Q: What does rev-vdW-DF2 give for solid Ga2(C5H12N3)2(NMe2)4 (C5H12N3 has SMILES CN(C)C(=[N-])N(C)C) (molecular crystal, space group P-1, 2 formula units per primitive cell, hypothetical packing copied from the Al analogue, an ordered model of a disordered crystal)?
A: The ρ is 1.360 g/cm³.

Q: What does DD-PBE0 on HSE06 geometries give for the Ta_Hf–Al_Hf complex in ordered Hf0.5Zr0.5O2 (Pc, #7) (polar orthorhombic phase, Hf and Zr in alternate (001) planes, charge -1, spin 1/2, about C1 symmetry, nucleus: Zr with 7 O at 2.02 to 2.31 Å, 3.43 Å from the atom with the most spin)?
A: The spin-up minus spin-down electron count in the atom's Voronoi cell is 0.012 electrons.

Q: What does r2SCAN ΔSCF on r2SCAN+rVV10 geometries give for a Cl atom (in Cl3W; bonded to W, and to 2 W of the surface) of the adsorbed product of the step WCl4* → WCl3* + Cl* (earlier: WCl5 dissociates at its bond to Cl) on bare W(110) surface (at a coverage of 0.88/nm²) (remark: not checked against measurements; the product may have lower forms)?
A: The Cl 2p3/2 BE shift (after adding the work function of the surface without adsorbates, reference: Cl attached to H in HCl vapor) is -2.98 eV, the Cl 2p3/2 BE shift, initial-state part (adsorbate-free surface WF added, reference: Cl bonded to H in gas-phase HCl) is 1.43 eV and the Cl 2p3/2 BE shift due to final-state effects, referenced to Cl bound to H in HCl vapor (WF of the adsorbate-free surface added to the BE) is -4.41 eV.

Q: What does r2SCAN+rVV10 give for the antipolar o-phase (Pbca) of ZrO2 in which N replaces 3.12% of the host anions and charge-balancing vacancies take up 1.56% of the O sublattice (epitaxially constrained to the polar phase's 0% biaxially strained (001) plane, in its own most stable orientation, Zr32O61N2 cell)?
A: The effective coordination number around Zr is 6.7, the average bond length l_av of Zr is 2.152 Å, the effective coordination number around O is 3.4, the average bond length l_av of O is 2.151 Å, the effective coordination number around N is 3.8 and the average bond length l_av of N is 2.135 Å.

Task: estimate the HSE06 result for Co on Si's site in Si2N2O (Cmc21) (charge 0, spin 5/2, about C1 symmetry, nucleus: N with 2 Si at 1.72 Å and 1 Co at 1.81 Å, 1.81 Å from the atom with the most spin).
Answer: isotropic hyperfine parameter A_iso of ¹⁴N 8.42 MHz, axial part b of the ¹⁴N hyperfine interaction (A∥ = a_iso + 2b) -2.17 MHz, e²Qq/h (¹⁴N) -0.31 MHz, η 0.84, spin-up minus spin-down electron count in the atom's Voronoi cell 0.451 electrons and net s-electron spin within the atom's projector augmented-wave sphere 0.019 electrons

Q: What does PBEsol ΔSCF on r2SCAN+rVV10 geometries give for a C atom (in C10H24N3W; bonded to 3 H and C; one of 6 alike) of reacted W(NtBu)2(NMe2)2 (split into C10H24N3W (on Mo) and C2H6N (on Mo)) on bare Mo(110) surface (at a coverage of 0.65/nm²) (remark: not checked against measurements; other products may be lower; the hole is probably overscreened in this small cell; a charge-transfer final state, so the main line may lie higher)?
A: The core-level C 1s binding-energy shift (relative to C bonded to 3 H and C in gaseous W(NtBu)2(NMe2)2, after adding the adsorbate-free surface's work function) is 0.21 eV.

Task: estimate the HSE06 ΔSCF on r2SCAN+rVV10 geometries result for an O atom (in C2H6ClO3Si; bonded to O and C; accepting an H bond from O) of the adsorbed product of the step O-SiMe2Cl* + O3 → O-SiMeCl(OOOMe)* (earlier: SiMe2Cl2 binds at O-H and loses Cl as HCl) on (101) surface of α-cristobalite SiO2 with a single-silanol density of 4.9 nm⁻² (at a coverage of 0.61/nm²) (remark: its lab check passed, but had no case like this; the product may have lower forms; less sure, as electrons probably drifted into a level that the hole pulls down).
Answer: O 1s binding energy (referenced to the vacuum level of the adsorbate-free surface, calibrated to one measured line) 540.10 eV and ΔBE(O 1s) vs. the substrate peak 2.15 eV

Task: estimate the r2SCAN ΔSCF result for an In atom (with a share of the trapped electrons; neighbours O at 2.14, 2.16, 2.22 and 2.56 Å; nearest metal Zn at 2.81 Å; 1.44 Å from the defect) at an O vacancy (charge 0; the missing O was bonded to 1 In and 3 Zn; nearest metals In at 1.4 Å, Zn at 1.9 Å, Zn at 2.0 Å, Zn at 2.2 Å and Zn at 3.2 Å) in amorphous In-Ga-Zn oxide (In:Ga:Zn = 2:1:3) (remark: not checked against measurements; a learned potential made the glass).
Answer: ΔBE(In 3d) relative to the In mean in the defect-free film -0.11 eV

Q: What does HSE06+rVV10 on r2SCAN+rVV10 geometries give for Sr single atom + V_Se(top) + V_Se(bottom), same column, in free-standing 1H-MoSe2 monolayer (remark: the same calculation in r2SCAN+rVV10 missed its lab check)?
A: The binding energy at the most stable site, relative to the free atom (positive = bound) is 3.75 eV, the saddle-point energy for permeation relative to the free atom is -0.88 eV, the energy relative to an adatom on the pristine sheet at its deepest site is -2.45 eV and the energy at the through-sheet saddle point with respect to an adatom on the defect-free sheet is 0.43 eV.

Q: What does r2SCAN+rVV10 give for a top Al atom (originally bonded to 3 F and 3 O) carrying 3 acac (the surface has 3 F fewer) on fluorinated α-Al2O3(0001), with 10.2 F per nm² (in a rebuilt form of the surface, 1.37 nm² cell) (remark: a state may be metastable; crowded by its periodic images; the surface has many rebuilt forms, and lower ones may exist)?
A: The displacement of the Al atom away from the surface is 0.04 Å.

Q: What does LAK on r2SCAN geometries give for an O atom (bonded to 3 Ga; 3.81 Å from the defect) at an O vacancy holding one H (charge -1; as H on metal; the missing O was bonded to 3 Ga; nearest metals Ga at 1.6 Å, Ga at 2.1 Å, Ga at 2.2 Å, Zn at 3.2 Å and Ga at 3.6 Å) in non-crystalline Ga-Zn oxide of metal composition Ga:Zn = 5:1 (remark: such values missed their lab check; a learned potential made the glass; metals trap two of the electrons)?
A: The C_Q(¹⁷O) is 5.50 MHz.

Task: estimate the r2SCAN result for copper on the gallium site with added hydrogen near the interface of a-SiO2 on a-InGaZnO4 (d_int = 2.8 Å (in a-InGaZnO4, from interface #1)) (remark: one site in one model; shallow levels aren't counted).
Answer: energetically favored charge state with the Fermi level at the top of the valence band of amorphous InGaZnO4 1 e and stable defect charge for the Fermi level at the bottom of the conduction band of amorphous InGaZnO4 0.00 e

Q: What does r2SCAN give for an O atom (bonded to 1 Ga and 2 Zn; 3.36 Å from the defect) at an O vacancy (charge 0; the missing O was bonded to 4 Zn; nearest metals Zn at 1.5 Å, Zn at 1.8 Å, Zn at 1.9 Å, Zn at 2.5 Å and Zn at 3.3 Å) in amorphous Ga-Zn oxide (Ga:Zn = 1:5) (remark: such values missed their lab check; a learned potential made the glass)?
A: The C_Q(¹⁷O) is 5.93 MHz and the quadrupole asymmetry parameter η is 0.28.

Task: estimate the B3LYP-D4/C-PCM result for the Si–Si bond-breaking reaction of HF2⁻ with SiF3-SiF3, a cluster model for silicon, in water (associative pathway, 3 additional explicit waters, etchant concentration 1 mol/L) (remark: this method missed its lab check).
Answer: ΔG at 25 °C from the lower to the upper of the two points defining the ωB97M-V barrier 45.4 kJ/mol

Q: What does r2SCAN on HSE06 geometries give for Se on As's site next to a vacancy of Ga in zinc-blende GaAs (F-43m) (charge 0, spin 1, about Cs symmetry, nucleus: Se with 3 Ga at 2.47 to 2.48 Å, part of the defect, 3.89 Å from the atom with the most spin) (remark: the ground state is unsure)?
A: The spin-up minus spin-down electron count in the atom's Voronoi cell is 0.018 electrons.

Task: estimate the r2SCAN result for the point defect Au_Si in 3C-silicon carbide (N↑ − N↓ equivalent to 3 μB at q = 0 and 2 μB at q = -1) (remark: the spin is unsure; such values missed their lab check).
Answer: photoluminescence linewidth at 0 K for recombination of a valence-band hole with the defect in charge state -1 0.29 eV

Q: What does r2SCAN+rVV10 give for vacancy-compensated N-doped HfO2 (monoclinic, P21/c) with 3.12% N on anion sites and 1.56% vacancies on O sites (epitaxially constrained to the polar phase's -2% biaxially strained (001) plane, in its own most stable orientation, Hf32O61N2 cell) (remark: not checked against measurements)?
A: The mean strain-clamped static permittivity, electronic plus ionic is 16.5, the strain-clamped static relative permittivity normal to the film, longest cell axis out of plane and unique twofold axis in plane is 14.7, the ε_∞ (mean) is 4.68, the lowest principal clamped static permittivity ε^S is 14.2, the middle principal static relative permittivity at fixed strain is 17.4 and the largest principal static relative permittivity ε^S is 17.8.

Q: What does r2SCAN give for H-decorated Cu_Si near the (001) Si–SiO2 interface (z = 3.6 Å into Si, with z = 0 at interface 1) (remark: one site in one model; not checked against measurements)?
A: The BE w.r.t. interstitial H at 7.1 Å into Si (BE > 0 if bound, E_F = E_VBM of Si) is 1.54 eV, the energy gained on trapping H from an interstitial site 7.1 Å deep in the Si with E_F at Si midgap is 1.68 eV and the binding energy E_b vs. H_i located 7.1 Å into the Si (E_F at the Si CBM, positive = bound) is 1.61 eV.

Q: What does HSE06 give for Si on Al's site near the interface of amorphous Al2O3 on amorphous SiO2 (1.0 Å into the amorphous Al2O3 from interface 2, at a site bonded to 4 O) (remark: one site in one model; one charge is only metastable; the glass itself may hold the carrier; this method missed its lab check)?
A: The thermodynamic charge-state transition energy (+1/-1) measured from the valence band top of amorphous SiO2 is 5.96 eV and the trap level (+1/-1) below E_C of a-SiO2 is 1.51 eV.

Task: estimate the r2SCAN on HSE06 geometries result for Cu on Zn's site next to Ga on Zn's site in wurtzite ZnO (P63mc) (charge +1, spin 1/2, about C1 symmetry, nucleus: O with 4 Zn at 1.97 to 1.98 Å, 4.97 Å from the atom with the most spin).
Answer: oxygen-17 quadrupole coupling constant (QCC) -0.50 MHz and spin-up minus spin-down electron count in the atom's Voronoi cell 0.006 electrons

Task: estimate the PBEsol + Landauer transport result for Ti substituting for Al at the Σ11 (113)[1-10] symmetric tilt grain boundary in L12 Al3Sc (1.81 solute atoms per nm²) (remark: the same calculation in r2SCAN missed its lab check on pure metals' clean boundaries; the functionals differ widely on the added resistance; what a magnetic solute adds depends strongly on the functional; the functionals differ on the solute's moment; may not be converged).
Answer: additional specific resistance due to the solute -0.050 fΩ m², specific resistance 1.66 fΩ m², ⟨R⟩, average electron reflection probability 48.9 % and Landauer conductance per unit cross-sectional area 0.2939 ×10¹⁵ S/m²

Q: What does HISS give for Ca on Y's site in cubic Y2O3 (Ia-3) (on the Y site with 6 O neighbours at a mean 2.28 Å, net spin 2 μB at charge +1 and 1 μB at charge 0) (remark: the same atoms are lower as another defect; such values missed their lab check)?
A: The vertical photoluminescence energy for electron capture at charge +1 is 4.06 eV.

Q: What does r2SCAN+rVV10 give for the reaction Hf-O + H2O → Hf-OH + H-O of one molecule with one Hf-O bond in amorphous phase of La2Hf2O7 (for one 2.27 Å bond taken as typical, with O (coordinated to 2 Hf and 2 La, at 90°, 97° and 171° to the bond) displaced from the attacked Hf (6-fold coordinated by O)) (remark: a learned potential made the glass; the molecule falls apart with no barrier)?
A: The calculated Γ-point band gap of the product supercell is 4.32 eV.

Q: What does PBEsol + non-self-consistent spin-orbit coupling on rescaled r2SCAN geometries give for a free-standing 3.15 nm thick (100) film of PtAl2 (Fm-3m) (21 atomic layers, both faces Al-terminated, 300 K, current along [011]) (remark: not checked against measurements)?
A: The conductance per unit width in the ballistic limit (Fermi energy shifted by -0.2 eV) is 30.5 G₀/nm, the conductance per unit width in the ballistic limit (Fermi energy shifted by -0.1 eV) is 28.8 G₀/nm, the conductance per unit width in the ballistic limit (Fermi energy shifted by +0.1 eV) is 27.9 G₀/nm and the conductance per unit width in the ballistic limit (Fermi energy shifted by +0.2 eV) is 28.4 G₀/nm.